DFT results

[RPBE] P in place of Al at the Σ = 7 (321) symmetric tilt grain boundary (tilt axis [-111]) in CsCl-type NiAl, area per solute atom of 0.92 nm² (remark: not checked against measurements): Rice-Wang change in the work of separation per solute atom (negative if embrittling) (solute at its most stable site on either fracture surface) = -0.78 eV
[DFT-r2SCAN] lead at the Σ5 (310)[001] symmetric tilt grain boundary in fcc copper, area per solute atom of 0.81 nm² (remark: only its sign was checked against measurements): Rice-Wang change in the work of separation per solute atom (negative if embrittling) (solute left where the cleavage finds it) = -1.01 eV, change in the work of separation per area (solute left where the cleavage finds it) = -0.20 J/m²